First-principles data

- Ta2Ge in I4/mcm: HSE06 density of states within about 0.2 eV of the Fermi level 0.457 states/eV per atom
- CuCa4 in P-1, V_Ca^0 defect (10-fold site), 30 atoms per supercell: vdW-DF-cx density of states within about 0.4 eV of the Fermi level 0.937 states/eV per atom